First-principles data

Formula, System, Functional, Remark, log10 of the ZPE-corrected reverse rate constant in s⁻¹ at 125 °C, log10 of the ZPE-corrected reverse rate constant in s⁻¹ at 400 °C
a Si dangling bond (backed by two O and one Si) near the interface of SiO2 on Si(110), "1.4 Å into the amorphous SiO2 from interface 1, total charge 0, reaction: Si• + HF → Si-F + H", RPBE + transition-state theory with a kT/h prefactor, "one path at one site in one model; the released atom ends up bonded, not free; more than one step, with one saddle converged; not checked against measurements", -3.6, 3.4
O-vacancy defect near the interface of an amorphous SiO2 film on amorphous InGaZnO4 (model #2), "1.8 Å into the amorphous SiO2 from interface 1, total charge +1, reaction: among the atoms of Si-H-Si, a step that breaks In-O, In-O, Zn-O, O-Si and Si-H and forms In-O, In-O, Si-Si and O-H", HSE06 + transition-state theory with a kT/h prefactor, "one path at one site in one model; a more direct path may be much lower; more than one step, with one saddle converged; the products have a lower arrangement; not checked against measurements", -6.7, 1.5
N dangling bond (backed by two Si) near the interface of Si2N2O on Si(001), "4.6 Å into the amorphous Si2N2O from interface 1, total charge 0, reaction: N• + H2 → N-H + H", RPBE + transition-state theory with a kT/h prefactor, one path at one site in one model; not checked against measurements, 10.0, 11.4
regular O site near the interface between amorphous InGaZnO4 and amorphous Al2O3 on top of it, "3.9 Å into the amorphous InGaZnO4 from interface 2, total charge +1, reaction: O-H → H on another O, sought towards the channel's middle", HSE06 + transition-state theory with a kT/h prefactor, one path at one site in one model; may include a change elsewhere in the stack; the products have a lower arrangement; not checked against measurements, 4.7, 8.3